Computed values

YB [Cmcm]; HISS; density of states N(E) averaged over approximately EF ± 0.2 eV 0.471 states/eV per atom; ⟨vF⟩ 5.067 10⁵ m/s
Al₃As₂Sb [Immm, #71]; SCAN; density of states N(E) averaged over approximately EF ± 0.2 eV 0.314 states/eV per atom
V₄Ru₃Co [P4/mmm, #123]; r²SCAN; density of states N(E) averaged over approximately EF ± 0.2 eV 0.897 states/eV per atom; DOS spin polarization near EF 63.12 %; max. atomic spin moment ms 1.388 μB
RuCo₄Si₅ [Cmmm, #65]; MVS; density of states N(E) averaged over approximately EF ± 0.2 eV 0.431 states/eV per atom; DOS spin polarization near EF -25.04 %; max. atomic spin moment ms 0.874 μB
HfNbSe₂Te₂ [P3m1, #156]; HSE06; density of states N(E) averaged over approximately EF ± 0.2 eV 0.439 states/eV per atom
NiAs-type NbS [P6₃/mmc, #194], uniaxial [112̄0] strain of -2.25%; rMGGAC; density of states N(E) averaged over approximately EF ± 0.2 eV 0.644 states/eV per atom; ⟨vF⟩ 5.636 10⁵ m/s
UCuP₂ [P4/nmm, #129]; HSE06; density of states N(E) averaged over approximately EF ± 0.2 eV 0.257 states/eV per atom; DOS spin polarization near EF 29.91 %; max. atomic spin moment ms 1.869 μB
TaSn2SSe5 [P3m1]; HSE06+D3(BJ); density of states N(E) averaged over approximately EF ± 0.2 eV 0.210 states/eV per atom